## ordered Cd0.5Zn0.5Te in R3m, biaxially strained by -3% in the (0001) plane ({111} in cubic notation)
PBE0@PBE results
calculated largest energy gap near the Fermi level: 2.360 eV
calculated highest occupied to lowest unoccupied eigenvalue gap: 2.360 eV

## TiCo7 in Fm-3m, neutral Ti monovacancy, 32-atom host supercell
GAM results
remark: doubtful
near-Fermi-level density of states (DOS, window half-width ≈ 0.4 eV): 1.159 states/eV per atom
spin polarization P close to the Fermi level: -75.72 %
net magnetic moment of the simulation cell (spin only): 43.18 μB
largest local spin magnetic moment μ_spin: 1.973 μB

## Ba3As2Sb in P-62m
PET-OMAD-S (machine-learned potential) results
enthalpy of formation: -1.01 eV/atom

## CoTeS2 in R-3m
r2SCAN results
a: 3.421 angstrom
lattice parameter c: 22.70 angstrom

## Zr2Zn3Al3 in Pmmm
OFR2 results
near-Fermi-level density of states (DOS, window half-width ≈ 0.4 eV): 0.284 states/eV per atom

## ThP2S6 in P42/m, neutral O in an interstitial position, 36-atom host supercell
PBEsol0 results
calculated largest energy gap near the Fermi level: 4.267 eV
calculated highest occupied to lowest unoccupied eigenvalue gap: 4.267 eV

## NbNi2Te2Se in P21/m
rVV10 results
enthalpy of formation: -0.36 eV/atom

## ordered PuSe0.75S0.25 in Pm-3m
r2SCAN results
near-Fermi-level density of states (DOS, window half-width ≈ 0.4 eV): 1.192 states/eV per atom
spin polarization P close to the Fermi level: 79.60 %
arithmetic mean of the Voigt and Reuss shear moduli: 41.17 GPa
VRH Young's modulus: 101.5 GPa
maximum phonon frequency at Γ (simulation cell): 203.2 cm⁻¹
largest local spin magnetic moment μ_spin: 5.191 μB

## Zn6InGa8(0001) slab in R-3, t_film = 9.4 Å
HSEsol results
near-Fermi-level density of states (DOS, window half-width ≈ 0.2 eV): 0.334 states/eV per atom

## HfSnPt2Se8 in P2/m, Hf-site Bi, 1/4 substitution
PBEsol results
calculated largest energy gap near the Fermi level: 0.243 eV
calculated highest occupied to lowest unoccupied eigenvalue gap: 0.000 eV

## NbW2Ge2Si4 in I4mm, (110) surface, 9.2 Å film
r2SCAN results
workfunction: 4.24 eV

## AuCu5Sn4Bi2 in P3m1
PBEsol results
near-Fermi-level density of states (DOS, window half-width ≈ 0.4 eV): 0.395 states/eV per atom

## BaPtCu in P-6m2, neutral B in an interstitial position, supercell size: 24 atoms, reference: pure elements
PET-OMAD-S (machine-learned potential) results
ΔE_f: 1.27 eV

## InAl5Sb6 in Pm, Al-site Ti (site 3 of 5), 1/10 substitution
PBEsol+SOC results
net magnetic moment of the simulation cell (spin only): 1.002 μB
largest local spin magnetic moment μ_spin: 0.823 μB
largest magnitude of the atomic orbital moment μ_L: 0.031 μB

## Co2Ni2GeSi3 in Fmm2
PBEsol results
polycrystalline longitudinal elastic wave velocity v_l: 6.604 km/s
aggregate shear-wave velocity V_S: 3.490 km/s
Debye temperature from elastic constants: 515.2 K

## Sc5AuAl4(110) slab in P4/mmm, t_film = 9.5 Å
PBEsol results
surface energy γ: 1.41 J/m^2

## TiNb4C4 in I4/m, (001) surface, 6.7 Å film
HSE12s results
remark: doubtful
near-Fermi-level density of states (DOS, window half-width ≈ 0.2 eV): 0.295 states/eV per atom

## In3Ga3Se5Te in P3m1, Tl substituting for In (site 3 of 3), 1 in 9
DD-RSH-CAM results
calculated largest energy gap near the Fermi level: 1.283 eV
calculated highest occupied to lowest unoccupied eigenvalue gap: 1.283 eV

## ZnWN2 in P63mc
LDA results
remark: doubtful: it includes the strain energy of another functional's geometry
enthalpy of formation: -0.66 eV/atom

## UAuSn in P63/mmc, (11-20) surface, 10.0 Å film
r2SCAN results
workfunction: 3.93 eV

## Zr2TiTe6 in C2/m, 2D sheet, 1L
rMS-RPBEl results
workfunction: 4.77 eV

## CoNi5(101) slab in P4/mmm, t_film = 11.9 Å
r2SCAN results
surface energy γ: 2.49 J/m^2

## BaCu2O2 in I41/amd, O-site Br, 1/12 substitution
r2SCAN+D4 results
substitution energy: 3.03 eV

## ZrSn2S2Se4 in P3m1, Sn-site Pb (next to 3 S and 3 Se), 1/8 substitution
r2SCAN+D3(BJ) results
a: 3.779 angstrom
lattice parameter c: 18.32 angstrom
mean distance between the dopant and its 6 nearest neighbours: 2.727 angstrom
relative variation of the volume per atom: 0.557 %